PBEsol gives Ge$_\text{As}$ (site 3 of 4) in InGa$_3$As$_4$ (#6) (1 of 16 replaced) a substitution energy of 1.06 eV.

HSE06 gives Sc substituting for Ti in TiNb3 (Fm-3m) (1 in 8) a substitution energy of 0.46 eV.

LDA predicts that Si$_\text{As}$ in Ba$_2$CdAsBi (#36) (1 of 6 replaced) (remark: doubtful: it includes the strain energy of another functional's geometry) has a substitution energy of 2.05 eV.

r2SCAN predicts that Au$_\text{In}$ in CuAu-ordered copper indium disulfide (#115) (1 of 8 replaced) has a substitution energy of 2.35 eV.

LDA predicts that Ni substituting for Al (6-fold site) in Y3Ag2Al7 (C2/m) (1 in 21) (remark: doubtful: it includes the strain energy of another functional's geometry) has a substitution energy of 0.06 eV.

SevenNet-l3i5 (machine-learned potential) gives Ir$_\text{Pt}$ (next to 2 Ga and 10 Pt) in Pt$_8$Ga (#139) (1 of 24 replaced) a substitution energy of 0.36 eV.

rev-vdW-DF2 predicts that Ti$_\text{V}$ in VTe$_2$H (#160) (1 of 13 replaced) (remark: doubtful: it includes the strain energy of another functional's geometry) has a substitution energy of -0.87 eV.

r2SCAN predicts that Rb substituting for Ba in Ba3W2O9 (R-3c) (1 in 6) has a substitution energy of 4.80 eV.

PBEsol predicts that Ga$_\text{Si}$ in SiGe (#59) (1 of 16 replaced) has a substitution energy of 0.25 eV.

optB88-vdW predicts that Pd$_\text{Zn}$ in Ti$_2$ZnN MAX phase (1 of 8 replaced) (remark: doubtful: it includes the strain energy of another functional's geometry) has a substitution energy of -0.30 eV.

PBEsol gives F substituting for O (site 1 of 3) in CdGa2O4 (Ama2) (1 in 24) a substitution energy of -0.42 eV.

HSE06 predicts that Na$_\text{Pb}$ (site 1 of 2) in trilead tetraoxide (Pb$_3$O$_4$) (#55) (1 of 12 replaced) (remark: doubtful: it includes the strain energy of another functional's geometry) has a substitution energy of 3.52 eV.